We ran rev-vdW-DF2 on ordered Mg1.5Cd0.5SnO3 in P4mm and found that its mean atomic volume is 16.4 A^3/atom. We ran MACE-MPA-0 (machine-learned potential) on MnAu4Mg3 in I4/mmm (remark: without LO-TO splitting) and found that its highest-frequency Γ mode without LO–TO splitting is 254 cm-1. We ran mTASK on ordered Sr0.2Ca0.8Ag in P4/mmm (under biaxial strain of +1% in the (001) plane, other dimensions fixed) (remark: doubtful) and found that its DOS within ~0.2 eV of E_F is 0.622 states/eV per atom. We ran HSE06 on Cd4Cu2S5O in C2/m (remark: doubtful: it includes the strain energy of another functional's geometry) and found that its ΔH_f is -0.31 eV per atom. We ran r²SCAN on Ag2CdSiSTe3 in Cm (Cm ordered phase, 50% dissimilar pairs) and found that its mean atomic volume is 29.1 A^3/atom. We ran r²SCAN on ordered Ta0.2Nb0.8N in R-3m (under 4.5 GPa) and found that its mean atomic volume is 10.6 A^3/atom. We ran PBEsol on Ag5FCl4 in I4/mmm and found that its calculated smallest direct gap is 1.117 eV. We ran HSE06 on Gd2S2Te in P-3m1 and found that its maximum site-projected spin moment is 6.870 μB. When Mg5ZnSe3Te3 in P3m1 ((11-20) in-plane biaxial strain of +1.5%) is calculated with HLE17, the conduction-band effective mass is 0.23 mₑ. We ran HSE06 on Ag2HfS2Se in C2/m (uniaxial strain ε = -2% along [010]) and found that its longest Se–X distance (X = first-shell neighbor) is 3.127 Å and its ⟨ε_⊥⟩ is 0.733 %. When EuMg5 in F-43m is calculated with MACE-MPA-0 (machine-learned potential), the G_VRH is 13.32 GPa, the Young's modulus E in the Hill approximation is 34.98 GPa, the energy difference ΔE with respect to the P6/mmm phase is 24.59 meV per atom, the VRH Poisson's ratio is 0.314, the aggregate compressional wave velocity V_P is 4.128 km/s and the transverse sound velocity v_t of the polycrystalline aggregate is 2.152 km/s. We ran r²SCAN on Sc5Ga3 in P63/mcm and found that its mean atomic volume is 21.1 A^3/atom.